Relaxed structures from a DFT study of interstitial H at the In core of the 90° Shockley partial in InP (F-43m)

They can include metastable forms and reference structures, such as a clean host or a free molecule. Learned potentials proposed many of the starting structures, and made any amorphous part.

The defect in the dipole's cell (HIn288P288, charge +3), relaxed in r2SCAN:
577
Lattice="20.4103 -20.5032 0.021 22.9027 20.5032 -0.0398 0 0 16.707" pbc="T T T"
In 23.599 -16.656 0.022
P 16.279 -14.099 0.012
P 23.503 -14.099 0.011
P 11.415 -10.68 0.025
P 28.3 -7.251 -0.002
In 8.943 -6.393 0.02
In 30.702 -6.423 0.017
P 30.784 -3.859 0.003
P 37.697 -3.927 -0.003
P 8.843 -3.83 0.024
In 3.957 -2.987 0.015
In 1.11 0.424 0.013
P 36.88 2.931 -0.007
P 24.599 6.422 -0.013
P 31.88 6.355 0.038
P 17.444 6.457 -0.004
In 34.305 7.237 -0.006
In 19.844 7.295 -0.012
In 27.022 7.264 -0.004
P 12.646 9.805 -0.016
P 19.842 9.838 -0.002
P 27.05 9.824 -0.007
In 15.042 10.641 0.027
In 22.24 10.697 -0.013
In 29.47 10.672 0.009
P 29.435 13.237 -0.011
P 22.182 13.252 -0.017
In 17.395 14.031 -0.007
In 24.586 14.101 -0.02
P 24.454 16.657 -0.035
In 19.643 17.494 -0.031
P 3.543 -0.446 0.085
In 8.123 0.41 0.061
In 14.941 0.662 0.086
In 31.868 3.776 0.11
P 15.007 13.182 0.084
In 33.188 -3.084 0.285
H 13.206 0.406 0.583
P 33.938 -0.615 0.901
P 36.01 -0.629 1.742
In 11.678 0.622 1.714
P 12.744 -3.736 1.944
In 12.665 -6.332 2.038
In 15.267 -2.977 2.035
P 30.049 -0.496 1.999
P 22.97 -0.435 2.029
In 25.41 0.45 1.974
In 40.859 0.445 2.048
P 11.409 3.11 2.033
In 6.732 3.902 2.048
In 9.041 7.31 2.033
P 17.626 -17.512 2.094
In 20.032 -16.652 2.103
P 19.91 -14.098 2.097
P 27.074 -14.06 2.077
In 15.028 -13.28 2.101
In 22.312 -13.242 2.098
P 15.035 -10.698 2.097
P 22.283 -10.685 2.088
P 29.442 -10.661 2.076
In 31.852 -9.882 2.083
In 10.212 -9.784 2.118
In 17.463 -9.845 2.091
In 24.678 -9.818 2.089
P 31.844 -7.35 2.088
P 17.522 -7.274 2.087
P 24.718 -7.264 2.08
P 10.227 -7.192 2.105
In 19.949 -6.423 2.081
In 27.116 -6.412 2.081
P 20.106 -3.858 2.075
P 27.225 -3.856 2.067
P 5.219 -3.825 2.113
In 36.517 -3.141 2.101
In 22.534 -2.975 2.066
In 29.624 -3.036 2.087
In 7.633 -2.934 2.147
P 15.941 -0.476 2.092
In 18.327 0.435 2.078
P 4.383 2.973 2.083
P 18.517 2.986 2.069
P 25.71 2.996 2.054
In 35.545 3.712 2.08
In 28.169 3.825 2.067
In 20.921 3.865 2.068
In 13.794 3.962 2.061
P 35.506 6.31 2.071
P 21.008 6.416 2.077
P 28.241 6.391 2.079
P 13.837 6.483 2.074
In 30.677 7.231 2.131
In 16.246 7.28 2.084
In 23.413 7.286 2.078
P 16.245 9.816 2.109
P 23.436 9.842 2.078
P 30.702 9.814 2.097
In 18.639 10.671 2.088
In 25.848 10.696 2.08
P 18.587 13.218 2.091
P 25.81 13.256 2.072
In 20.974 14.088 2.075
In 28.223 14.115 2.08
P 20.841 16.642 2.059
In 23.227 17.509 2.054
P 22.86 20.057 2.064
In 34.226 -6.532 2.218
In 4.771 0.431 2.158
P 33.033 2.882 2.248
P 7.235 -0.39 2.291
P 34.168 -3.998 2.407
In 32.354 0.414 2.646
P 12.35 -0.449 3.927
In 28.832 0.43 4.033
In 37.09 0.424 3.992
In 11.613 -2.94 4.1
P 26.444 -0.436 4.122
P 39.572 -0.439 4.062
In 21.847 0.442 4.145
In 14.733 0.457 4.106
P 14.945 2.999 4.115
P 36.851 2.966 4.15
In 39.289 3.832 4.135
In 17.345 3.862 4.144
In 24.514 3.864 4.147
In 10.223 3.998 4.138
P 10.246 6.519 4.123
P 24.443 16.648 4.147
In 19.642 17.526 4.135
P 21.23 -17.524 4.19
In 23.621 -16.659 4.197
P 16.275 -14.111 4.184
P 23.503 -14.108 4.187
In 18.693 -13.255 4.183
In 25.889 -13.243 4.18
P 11.418 -10.689 4.198
P 18.676 -10.693 4.177
P 25.851 -10.695 4.175
In 28.241 -9.857 4.169
In 13.831 -9.789 4.176
In 21.088 -9.838 4.176
P 21.14 -7.277 4.168
P 28.246 -7.32 4.169
P 13.859 -7.196 4.157
In 30.659 -6.585 4.183
In 16.313 -6.401 4.166
In 23.545 -6.406 4.166
In 9.023 -6.268 4.196
P 30.641 -4.065 4.16
P 37.707 -3.902 4.202
P 16.439 -3.827 4.158
P 23.687 -3.848 4.156
P 9.056 -3.652 4.202
In 3.941 -2.995 4.193
In 18.915 -3 4.158
In 26.094 -2.981 4.154
P 19.421 -0.467 4.17
P 3.57 -0.448 4.219
In 1.151 0.431 4.173
P 29.356 2.948 4.179
P 22.088 2.992 4.155
P 7.869 3.098 4.157
P 31.877 6.347 4.244
P 17.414 6.406 4.168
P 24.615 6.422 4.16
In 34.308 7.224 4.165
In 12.645 7.318 4.157
In 19.816 7.266 4.162
In 27.037 7.28 4.163
P 12.64 9.845 4.168
P 19.83 9.814 4.171
P 27.077 9.848 4.164
In 15.052 10.629 4.204
In 22.229 10.684 4.167
In 29.499 10.721 4.176
P 22.177 13.238 4.162
P 29.504 13.305 4.161
In 17.397 14.049 4.185
In 24.579 14.093 4.159
In 31.852 3.768 4.332
P 15.028 13.161 4.26
In 8.333 0.586 4.422
In 32.928 -3.122 4.486
P 32.254 -0.634 5.124
In 10.851 0.661 5.662
P 30.175 -0.631 5.943
P 36.126 -0.504 6.136
P 17.528 -7.262 6.249
P 20.107 -3.858 6.243
In 29.585 -3.124 6.234
In 22.536 -2.98 6.246
P 15.776 -0.47 6.228
In 18.249 0.433 6.226
In 40.824 0.43 6.153
In 25.364 0.463 6.24
P 18.48 2.981 6.242
P 25.687 3.005 6.247
P 11.416 3.092 6.186
In 13.784 3.922 6.159
In 20.903 3.854 6.24
In 28.131 3.856 6.24
P 13.835 6.451 6.231
In 9.049 7.309 6.227
In 23.408 7.273 6.246
P 25.805 13.242 6.245
In 20.976 14.096 6.247
In 28.218 14.096 6.245
P 20.839 16.653 6.227
In 23.226 17.521 6.232
P 22.86 20.07 6.207
P 17.603 -17.521 6.266
In 20.018 -16.665 6.275
P 19.9 -14.108 6.274
P 27.08 -14.06 6.282
In 22.304 -13.253 6.274
In 15.07 -13.234 6.272
P 15.051 -10.664 6.26
P 22.276 -10.695 6.267
P 29.446 -10.659 6.261
In 31.851 -9.864 6.285
In 10.213 -9.786 6.285
In 17.477 -9.828 6.263
In 24.671 -9.829 6.26
P 24.706 -7.277 6.257
P 31.845 -7.33 6.294
P 10.227 -7.192 6.282
In 19.955 -6.419 6.255
In 27.107 -6.444 6.26
In 12.662 -6.333 6.268
P 27.19 -3.893 6.253
P 5.209 -3.85 6.271
P 12.729 -3.731 6.282
In 7.617 -2.953 6.274
In 15.242 -3.015 6.274
In 36.509 -3.049 6.274
P 22.95 -0.44 6.254
In 4.664 0.431 6.338
P 4.387 2.981 6.272
In 35.639 3.837 6.279
In 6.744 3.9 6.269
P 20.997 6.407 6.25
P 28.23 6.414 6.26
P 35.555 6.398 6.256
In 16.237 7.272 6.253
In 30.663 7.259 6.308
P 16.243 9.809 6.291
P 23.433 9.83 6.253
P 30.697 9.835 6.272
In 18.64 10.658 6.259
In 25.846 10.682 6.252
P 18.596 13.204 6.263
In 34.237 -6.523 6.364
P 7.059 -0.448 6.386
P 33.219 2.937 6.43
P 34.191 -3.983 6.482
In 33.847 0.462 6.82
P 10.838 -0.366 8.139
P 26.647 -0.433 8.249
In 29.138 0.436 8.184
In 37.365 0.4 8.169
P 25.871 -10.65 8.35
In 28.268 -9.804 8.346
P 21.139 -7.27 8.347
P 28.302 -7.255 8.35
P 13.889 -7.242 8.334
In 16.332 -6.428 8.345
In 23.548 -6.404 8.346
P 16.482 -3.859 8.336
P 23.697 -3.842 8.336
In 18.936 -3.005 8.335
In 26.105 -2.959 8.334
In 11.297 -2.92 8.302
P 19.347 -0.461 8.329
P 39.752 -0.456 8.284
In 21.771 0.442 8.323
In 15.079 0.68 8.312
P 36.879 2.931 8.346
P 7.932 2.987 8.34
P 22.067 2.988 8.332
P 29.391 2.976 8.306
P 14.913 3.15 8.32
In 39.292 3.847 8.328
In 17.371 3.91 8.331
In 24.493 3.87 8.332
In 10.251 3.953 8.267
P 17.42 6.44 8.346
P 24.597 6.423 8.342
P 10.248 6.479 8.311
In 34.305 7.238 8.348
In 12.649 7.274 8.323
In 19.828 7.281 8.34
P 12.649 9.804 8.338
P 27.055 9.83 8.346
In 22.235 10.692 8.341
P 22.183 13.248 8.337
P 29.449 13.253 8.343
In 17.395 14.03 8.346
In 24.588 14.101 8.333
P 24.461 16.658 8.318
In 19.642 17.492 8.322
P 21.223 -17.524 8.364
In 23.613 -16.655 8.374
P 16.278 -14.097 8.365
P 23.508 -14.099 8.362
In 18.697 -13.246 8.363
In 25.884 -13.196 8.353
P 11.414 -10.678 8.378
P 18.674 -10.683 8.356
In 13.839 -9.821 8.355
In 21.088 -9.832 8.354
In 8.96 -6.371 8.373
In 30.702 -6.424 8.371
P 30.784 -3.861 8.357
P 37.696 -3.929 8.351
P 8.878 -3.798 8.377
In 3.966 -2.985 8.368
P 3.556 -0.445 8.439
In 1.119 0.427 8.365
In 8.292 0.432 8.418
P 31.881 6.355 8.392
In 27.022 7.268 8.35
P 19.835 9.827 8.351
In 15.044 10.64 8.38
In 29.475 10.684 8.362
P 15.007 13.181 8.437
In 31.869 3.776 8.464
In 33.188 -3.085 8.639
P 33.937 -0.616 9.254
P 36.009 -0.63 10.095
P 12.727 -3.76 10.318
In 25.4 0.448 10.33
In 11.51 0.657 10.323
P 17.626 -17.511 10.445
P 19.911 -14.098 10.449
P 27.077 -14.054 10.428
In 22.313 -13.242 10.449
P 15.034 -10.696 10.45
P 22.284 -10.686 10.44
P 29.444 -10.66 10.431
In 31.855 -9.884 10.438
In 17.461 -9.843 10.447
In 24.68 -9.82 10.441
P 31.845 -7.352 10.441
P 17.519 -7.271 10.445
P 24.72 -7.267 10.433
In 12.659 -6.353 10.397
In 19.948 -6.423 10.436
In 27.118 -6.416 10.433
P 20.102 -3.858 10.431
P 27.227 -3.86 10.421
In 15.233 -3.009 10.389
In 22.531 -2.978 10.42
In 29.625 -3.037 10.441
P 15.76 -0.459 10.421
P 30.053 -0.498 10.353
P 22.955 -0.437 10.389
In 18.229 0.435 10.419
In 40.853 0.445 10.395
P 4.396 2.976 10.435
P 18.477 2.982 10.418
P 25.706 2.993 10.406
P 11.365 3.148 10.42
In 35.545 3.712 10.433
In 28.166 3.824 10.42
In 6.744 3.91 10.405
In 20.897 3.858 10.417
P 35.506 6.31 10.423
P 20.995 6.41 10.43
P 28.239 6.39 10.431
P 13.827 6.466 10.43
In 9.044 7.311 10.393
In 16.238 7.27 10.443
In 23.404 7.282 10.43
P 23.434 9.839 10.431
In 18.635 10.664 10.441
In 25.847 10.696 10.433
P 18.585 13.213 10.443
P 25.814 13.259 10.425
In 20.972 14.085 10.427
In 28.229 14.122 10.433
P 20.841 16.639 10.411
In 23.227 17.507 10.405
P 22.851 20.054 10.405
In 20.033 -16.651 10.452
In 15.027 -13.279 10.454
In 10.208 -9.788 10.471
P 10.22 -7.195 10.462
P 5.231 -3.816 10.466
In 36.517 -3.141 10.454
In 7.647 -2.922 10.498
In 4.811 0.436 10.493
In 13.775 3.944 10.464
In 30.674 7.23 10.484
P 16.24 9.807 10.463
P 30.699 9.812 10.45
In 34.226 -6.533 10.572
P 7.297 -0.37 10.615
P 33.034 2.882 10.602
P 34.168 -3.998 10.76
In 32.356 0.414 11.001
In 37.09 0.424 12.345
P 12.337 -0.486 12.403
P 39.572 -0.44 12.413
In 28.833 0.429 12.384
P 21.228 -17.523 12.538
In 23.62 -16.659 12.544
P 16.275 -14.111 12.536
P 23.503 -14.108 12.537
In 18.694 -13.255 12.535
In 25.889 -13.243 12.534
P 18.676 -10.694 12.53
P 25.851 -10.695 12.528
In 28.241 -9.856 12.523
In 13.832 -9.793 12.531
In 21.089 -9.839 12.528
P 21.141 -7.278 12.52
P 28.247 -7.32 12.523
P 13.859 -7.201 12.516
In 30.66 -6.586 12.536
In 16.308 -6.391 12.522
In 23.546 -6.408 12.519
P 30.642 -4.066 12.514
P 23.688 -3.851 12.508
P 16.424 -3.811 12.514
In 3.938 -2.994 12.543
In 11.592 -2.984 12.479
In 18.903 -2.996 12.51
In 26.094 -2.985 12.505
P 19.343 -0.454 12.512
P 3.559 -0.448 12.53
P 26.446 -0.44 12.47
In 1.144 0.431 12.506
In 21.794 0.439 12.486
In 14.703 0.475 12.546
P 29.356 2.947 12.53
P 14.938 3.005 12.503
P 22.075 2.987 12.499
P 36.851 2.966 12.502
P 7.855 3.109 12.525
In 39.29 3.832 12.486
In 17.343 3.864 12.516
In 24.504 3.859 12.494
P 17.408 6.406 12.528
P 24.609 6.418 12.51
P 10.241 6.534 12.493
In 34.308 7.222 12.518
In 12.647 7.313 12.52
In 19.812 7.264 12.519
In 27.033 7.276 12.515
P 12.642 9.841 12.522
P 19.828 9.812 12.525
P 27.073 9.844 12.516
In 22.227 10.682 12.52
In 29.496 10.717 12.53
P 22.176 13.236 12.515
P 29.498 13.301 12.517
In 17.397 14.048 12.538
In 24.578 14.092 12.511
P 24.442 16.647 12.497
In 19.642 17.525 12.486
P 11.417 -10.691 12.55
In 9.015 -6.277 12.556
P 37.707 -3.903 12.555
P 9.04 -3.66 12.566
In 10.204 4.019 12.553
P 31.876 6.346 12.596
In 15.052 10.627 12.56
P 15.028 13.159 12.613
In 31.852 3.767 12.685
In 32.928 -3.122 12.839
In 8.345 0.601 12.779
P 32.256 -0.634 13.478
In 10.81 0.623 14.122
P 30.175 -0.631 14.295
P 36.129 -0.503 14.491
In 40.827 0.429 14.503
P 17.601 -17.523 14.618
In 20.016 -16.666 14.625
P 19.9 -14.109 14.626
P 27.072 -14.057 14.639
In 22.304 -13.254 14.626
In 15.071 -13.236 14.626
P 15.052 -10.666 14.615
P 22.276 -10.696 14.619
P 29.442 -10.653 14.619
In 31.851 -9.864 14.638
In 10.212 -9.791 14.638
In 17.477 -9.827 14.614
In 24.671 -9.83 14.614
P 17.528 -7.26 14.599
P 24.707 -7.277 14.61
P 31.845 -7.33 14.648
P 10.225 -7.199 14.639
In 19.954 -6.417 14.605
In 27.106 -6.443 14.613
In 12.663 -6.341 14.63
P 5.193 -3.856 14.624
P 20.104 -3.855 14.59
P 27.19 -3.892 14.606
In 29.585 -3.124 14.587
In 15.241 -2.978 14.637
In 22.533 -2.98 14.595
In 36.51 -3.049 14.627
In 7.595 -2.947 14.634
P 22.937 -0.438 14.581
In 18.201 0.433 14.609
In 25.355 0.462 14.58
P 4.366 2.981 14.625
P 18.495 2.979 14.598
P 25.684 3.004 14.594
P 11.421 3.065 14.562
In 35.64 3.836 14.633
In 6.722 3.903 14.635
In 13.795 3.91 14.578
In 20.91 3.853 14.592
In 28.129 3.853 14.59
P 13.833 6.444 14.593
P 21 6.406 14.603
P 28.228 6.411 14.611
P 35.556 6.397 14.609
In 9.04 7.317 14.595
In 16.235 7.268 14.619
In 23.409 7.272 14.599
P 16.242 9.807 14.646
P 23.431 9.828 14.605
P 30.696 9.83 14.625
In 18.639 10.658 14.614
In 25.844 10.678 14.605
P 18.595 13.204 14.616
P 25.798 13.238 14.598
In 20.975 14.097 14.6
In 28.21 14.091 14.6
P 20.837 16.653 14.579
In 23.224 17.521 14.583
P 22.864 20.071 14.552
In 34.238 -6.523 14.717
P 12.732 -3.741 14.65
P 6.985 -0.449 14.683
P 15.745 -0.436 14.661
In 4.61 0.427 14.664
In 30.661 7.256 14.66
P 34.192 -3.982 14.836
P 33.219 2.936 14.783
In 33.849 0.462 15.174
P 10.526 -0.461 16.461
In 29.134 0.437 16.534
In 37.369 0.4 16.524
In 11.257 -2.947 16.643
P 39.758 -0.454 16.639
P 26.642 -0.43 16.593
In 10.247 3.935 16.637
P 21.212 -17.526 16.719
In 18.698 -13.247 16.716
In 25.879 -13.195 16.712
P 18.674 -10.684 16.707
P 25.869 -10.649 16.706
In 13.84 -9.823 16.711
In 21.088 -9.832 16.706
In 28.265 -9.799 16.703
P 21.138 -7.269 16.697
P 13.894 -7.245 16.691
In 16.335 -6.423 16.696
In 23.547 -6.402 16.698
P 16.488 -3.858 16.683
P 23.695 -3.839 16.686
In 18.939 -3 16.687
In 26.103 -2.957 16.686
P 19.381 -0.463 16.668
In 21.79 0.444 16.664
P 7.914 2.982 16.693
P 22.078 2.99 16.683
P 29.389 2.977 16.658
P 15.003 3.162 16.683
In 39.293 3.845 16.682
In 17.411 3.928 16.691
In 24.5 3.87 16.684
P 10.242 6.467 16.664
In 12.643 7.274 16.68
